DFT results

Task: estimate the B3LYP-D4/C-PCM with 12 explicit outer waters result for aqueous [TeF5(OH)]²⁻ (octahedral, singlet).
Answer: average tellurium–fluorine bond length 2.215 Å, average tellurium–hydroxide bond distance 1.946 Å, number of H-bonds donated to outer-shell waters 1 and number of HOH···solute hydrogen bonds from the outer waters 8